Computed values

Calculations on a neutral Bi vacancy in Ga2PBi (I-42d) (32-atom cell) with DFT-r2SCAN yield a mean outward relaxation of the nearest neighbours around the defect of -0.127 angstrom and a maximum host-atom displacement of 0.690 angstrom.
Calculations on Zr2RuZn (P4/mmm) with DFT-r2SCAN yield an E_f of -0.49 eV per atom.
Calculations on a Fe_In center (6-fold site) in Pt2In3 (P-3m1) (Fe doping level: 5.56%) with DFT-PBEsol yield an average DOS within approximately ±0.4 eV of the Fermi level of 0.333 states/eV per atom, a spin polarisation in the vicinity of the Fermi level of -26.01 %, a total spin moment m_s of the cell of 3.643 Bohr magnetons and a largest atomic spin magnetic moment of 3.215 Bohr magnetons.
Calculations on ScGe (Pnma) with DFT-r2SCAN yield an E_f of -0.90 eV per atom.